When the [MoCl5···SiH(NH2)3]‡ transition state on the gas-phase pathway to MoHCl4 + SiCl(NH2)3 (doublet path; second reactant: a molecular model of a hydride on nitride; surface modeled: silicon nitride) is calculated with ωB97X-D3(BJ), the imaginary frequency ν‡ (absolute value) is 114 cm-1, the bond length d_Mo–Si of the additional bond between the two reacting species is 3.22 Å, the bond order (Mayer) of the additional Mo···Si bonding interaction between the reactants is 0.21, the net charge of the first reactant fragment from Hirshfeld population analysis is -0.17 e and the integrated spin density on the atoms of reactant 1 is 1.01. We ran ωB97X-D3(BJ) on the gas-phase insertion transition state [SnCl4···SiF2]‡ leading to Sn(SiClF2)Cl3 (along the singlet reaction coordinate) and found that its imaginary frequency ν‡ (absolute value) is 148 cm-1 and its net charge of the first reactant fragment from Hirshfeld population analysis is -0.06 e. We ran ωB97X-D3(BJ) on the transition state of the gas-phase protolysis Ru(EtCp)2 + CH3OH → Ru(CH3O)(EtCp) + EtCpH (singlet path; EtCpH: 1-ethylcyclopentadiene) and found that its imaginary frequency ν‡ (absolute value) is 994 cm-1 and its net charge of the first reactant fragment from Hirshfeld population analysis is 0.16 e. When the transition state of the gas-phase silylation Rh(EtCp)(chd) + SiH4 → Rh(SiH3)(chd) + EtCpH (singlet path, step 2 of 2; EtCpH: 1-ethylcyclopentadiene, chd: 1,3-cyclohexadiene) is calculated with ωB97X-D3(BJ), the imaginary frequency ν‡ (absolute value) is 807 cm-1, the bond length d_Rh–H of the additional bond between the two reacting species is 1.68 Å, the bond order (Mayer) of the additional Rh···H bonding interaction between the reactants is 0.45 and the net charge of the first reactant fragment from Hirshfeld population analysis is 0.15 e. When the transition state for the abstraction channel leading to HfF3 + CH3F in the gas-phase reaction of HfF4 with CH3 (doublet pathway) is calculated with ωB97X-D3(BJ), the imaginary frequency ν‡ (absolute value) is 1082 cm-1, the bond length d_Hf–C of the additional bond between the two reacting species is 3.35 Å, the bond order (Mayer) of the additional Hf···C bonding interaction between the reactants is 0.36, the net charge of the first reactant fragment from Hirshfeld population analysis is -0.22 e and the integrated spin density on the atoms of reactant 1 is 0.66. When TS(Mo(C6H6)(CO)2 + NH3 → MoH(C6H6)(NH2)(CO)2, gas-phase oxidative addition) (along the singlet reaction coordinate) is calculated with ωB97X-D3(BJ), the imaginary frequency ν‡ (absolute value) is 968 cm-1, the bond length d_C–H of the additional bond between the two reacting species is 1.77 Å, the bond order (Mayer) of the additional C···H bonding interaction between the reactants is 0.17 and the net charge of the first reactant fragment from Hirshfeld population analysis is 0.17 e. We ran ωB97X-D3(BJ) on the saddle point for the gas-phase TaCl5 + Si2H6 → TaHCl4 + SiH3SiH2Cl ligand-exchange reaction (along the singlet reaction coordinate) and found that its imaginary frequency ν‡ (absolute value) is 160 cm-1, its bond length d_Ta–Si of the additional bond between the two reacting species is 3.22 Å, its bond order (Mayer) of the additional Ta···Si bonding interaction between the reactants is 0.17 and its net charge of the first reactant fragment from Hirshfeld population analysis is 0.02 e. We ran ωB97X-D3(BJ) on the transition state of the gas-phase reaction Si(CH3)2(N(CH3)2)2 + HOSiH2OSiH2OH → Si(CH3)2(N(CH3)2)(OSiH2OSiH2OH) + HN(CH3)2 (singlet path; second reactant: a molecular model of a pair of neighbouring silanols; surface modeled: silica) and found that its imaginary frequency ν‡ (absolute value) is 114 cm-1 and its net charge of the first reactant fragment from Hirshfeld population analysis is 0.38 e. When TS(Pt(CH3)2(CO)2 + H2 → PtH2(CH3)2(CO)2, gas-phase oxidative addition) (along the singlet reaction coordinate) is calculated with ωB97X-D3(BJ), the imaginary frequency ν‡ (absolute value) is 651 cm-1 and the net charge of the first reactant fragment from Hirshfeld population analysis is -0.02 e. When the transition state of the gas-phase oxidative addition Pt(CH3)2(cod) + Si2H6 → Pt(SiH3)2(CH3)2(cod) (singlet path; cod: 1,5-cyclooctadiene) is calculated with ωB97X-D3(BJ), the imaginary frequency ν‡ (absolute value) is 171 cm-1 and the net charge of the first reactant fragment from Hirshfeld population analysis is 0.15 e. We ran ωB97X-D3(BJ) on the gas-phase addition TS for WOF4 + H2 → WH(OH)F4 (along the singlet reaction coordinate) and found that its imaginary frequency ν‡ (absolute value) is 1562 cm-1, its bond length d_W–H of the additional bond between the two reacting species is 1.91 Å, its bond order (Mayer) of the additional W···H bonding interaction between the reactants is 0.25 and its net charge of the first reactant fragment from Hirshfeld population analysis is -0.09 e. We ran ωB97X-D3(BJ) on the saddle point for the gas-phase BBr3 + BH3 → BHBr2 + BH2Br ligand-exchange reaction (singlet pathway, elementary step 1 of 2) and found that its imaginary frequency ν‡ (absolute value) is 173 cm-1 and its net charge of the first reactant fragment from Hirshfeld population analysis is 0.17 e. We ran ωB97X-D3(BJ) on the gas-phase addition TS for MoO2Cl2 + SiH4 → MoH(O)(SiH3O)Cl2 (along the singlet reaction coordinate) and found that its imaginary frequency ν‡ (absolute value) is 373 cm-1, its bond length d_Mo–Si of the additional bond between the two reacting species is 2.82 Å, its bond order (Mayer) of the additional Mo···Si bonding interaction between the reactants is 0.26 and its net charge of the first reactant fragment from Hirshfeld population analysis is -0.06 e. When the transition state of the gas-phase oxygen transfer MoCl4 + N2O → MoOCl4 + N2 (singlet path) is calculated with ωB97X-D3(BJ) (remark: spin-contaminated), the imaginary frequency ν‡ (absolute value) is 1394 cm-1, the bond length d_Mo–N of the additional bond between the two reacting species is 3.00 Å, the bond order (Mayer) of the additional Mo···N bonding interaction between the reactants is 0.13, the net charge of the first reactant fragment from Hirshfeld population analysis is -0.04 e and the magnitude of the net spin population on the first reactant's atoms is 0.10. When the saddle point for the gas-phase Hf(CH3O)4 + AlH3 → HfH(CH3O)3 + AlH2(CH3O) ligand-exchange reaction (singlet pathway, elementary step 2 of 2) is calculated with ωB97X-D3(BJ), the imaginary frequency ν‡ (absolute value) is 95 cm-1, the bond length d_Hf–Al of the additional bond between the two reacting species is 2.87 Å, the bond order (Mayer) of the additional Hf···Al bonding interaction between the reactants is 0.37, the bond length d_Hf–H of the additional bond between the two reacting species is 2.09 Å, the bond order (Mayer) of the additional Hf···H bonding interaction between the reactants is 0.35 and the net charge of the first reactant fragment from Hirshfeld population analysis is -0.04 e. When the transition state of the gas-phase silylation InCl3 + SiH4 → In(SiH3)Cl2 + HCl (singlet path) is calculated with ωB97X-D3(BJ), the imaginary frequency ν‡ (absolute value) is 1218 cm-1, the bond length d_In–H of the additional bond between the two reacting species is 2.01 Å, the bond order (Mayer) of the additional In···H bonding interaction between the reactants is 0.15 and the net charge of the first reactant fragment from Hirshfeld population analysis is -0.10 e.